Task: estimate the optB88-vdW on rev-vdW-DF2 geometries result for an ordered monolayer of the phosphonic acid C6H2F5O3P (R-PO(OH)2 → RPO3H* + H*, R = pentafluorophenyl, H* on a surface anion) on ZrO2(-111) (monoclinic, clean surface) (remark: this kind of calculation missed its lab check; at one density or more, protons moved, so the layer isn't quite the equation's product).
Answer: optimal packing density in terms of energy per molecule, comparing 2.25 and 3.38 2.25 molecules/nm²

Task: estimate the r²SCAN result for substitutional Ca on the Ga site next to an interstitial F atom in α-GaN (charge -2, Cs symmetry, local vibrational mode: the highest of 8 found about its light atoms, mostly of atoms other than the defect's F) (remark: further local modes may be missing).
Answer: fraction of the mode's kinetic energy on one N atom 2.40 Å from the defect F atom 0.56, mode kinetic energy fraction on N at 2.33 Å from the defect F atom (higher value of 2 such neighbors) 0.15, kinetic energy distribution (KED) fraction for the more weakly contributing of 2 N atoms located 2.33 Å from the defect F 0.15 and fraction of the mode's kinetic energy localized on the defect's F atom 0.03

Task: estimate the BEEF-vdW on rev-vdW-DF2 geometries result for an ordered monolayer of the thiol C11H22S (R-SH → RS* + ½ H2, R = undec-10-enyl) on bare Co(0001) (remark: not checked against measurements; a small difference, which magnifies errors).
Answer: ΔE per added molecule (3.81 → 4.76 molecules/nm², ΔE < 0 favorable) -1.6 eV and ΔE per added molecule (4.76 → 5.44 molecules/nm², ΔE < 0 favorable) -2.0 eV

Q: What does PBEsol (partly with r²SCAN force constants) + T-matrix and Boltzmann transport give for an interstitial C atom in ZB InP (charge +2, defect conc. 1E20 cm-3, w/o free-carrier scattering) (remark: the same calculation in r2SCAN missed its lab check on dopants that give free carriers; the defect's scattering is probably a little low; from a small supercell, whose images affect the defect strongly)?
A: The phonon thermal conductivity at 300 K including only the defect's force-constant perturbation and not its mass is 12.5 W m-1 K-1.